Simulation summary

At the LAK on r2SCAN geometries level, Zn2SnO4 (P4122) with Ge/(Ge+Zn) = 3.12% (7.7×10²⁰ cm⁻³) (uncharged dopants in a regular array, each next to 6 oxygen atoms, r2SCAN lattice as before doping, point symmetry 2 at the dopant, SOC ignored) (remark: not checked against measurements; another form is close in energy, and other methods may prefer it) shows a shift of the valence band edge on doping (aligned at the host's cores) of -0.027 eV, a spectral weight kept by the valence band edge of 90 %, a share of the valence band edge on Ge of 0.0 %, a shift of the conduction band edge on doping (aligned at the host's cores) of -0.160 eV, a spectral weight kept by the conduction band edge of 97 % and a share of the conduction band edge on Ge of 2.5 %.
At the TASK on r2SCAN geometries level, InAs (F-43m) with Ca on 3.12% of the In sites (5.6×10²⁰ cm⁻³) (periodic array of neutral dopants, at the undoped r2SCAN+rVV10 lattice, no spin-orbit coupling) (remark: not checked against measurements) shows a shift of the valence band edge on doping (aligned at the host's cores) of 0.019 eV, a spectral weight kept by the valence band edge of 97 %, a share of the valence band edge on Ca of 1.5 %, a shift of the conduction band edge on doping (aligned at the host's cores) of 0.129 eV, a spectral weight kept by the conduction band edge of 91 % and a share of the conduction band edge on Ca of 0.1 %.
According to TASK on r2SCAN geometries, MgZnO2 (Pmc2₁) with 6.25% W substitution for Zn (1.3×10²¹ cm⁻³) (ordered alloy, periodic array of neutral dopants, at the undoped r2SCAN lattice, site symmetry 1, no spin-orbit coupling) (remark: not checked against measurements; another form is close in energy, and other methods may prefer it) has a shift of the valence band edge on doping (aligned at the host's cores) of -0.061 eV, a spectral weight kept by the valence band edge of 83 %, a share of the valence band edge on W of 0.1 % and a spin splitting of the valence band edge (minority minus majority) of 0.002 eV.
At the HSE06 on r2SCAN+rVV10 geometries level, 2H-WS2 (P63/mmc) substitutionally doped with tellurium to 7.7×10²⁰ cm⁻³ (2.08% of the sulfur sites) (layered bulk, periodic dopants (q = 0), undoped r2SCAN+rVV10 cell, w/o SOC) (remark: not checked against measurements) shows a shift of the valence band edge on doping (aligned at the host's cores) of 0.010 eV, a spectral weight kept by the valence band edge of 99 %, a share of the valence band edge on Te of 0.7 %, a shift of the conduction band edge on doping (aligned at the host's cores) of -0.032 eV, a spectral weight kept by the conduction band edge of 98 % and a share of the conduction band edge on Te of 2.1 %.